Simulation summary

| formula | symmetry | case | functional | result |
|---|---|---|---|---|
| Cd4STe3 | P-4m2 | neutral Cd vacancy (next to 2 S and 2 Te), 32-atom cell | HSE06 | theoretical widest DOS gap near the Fermi level EF 1.464 eV; theoretical electronic gap between occupied and empty levels 0.000 eV |
| ZnSnPSb | Cc | (010) surface, 12.7 Å film | HSE06 | theoretical minimum direct band gap 1.339 eV |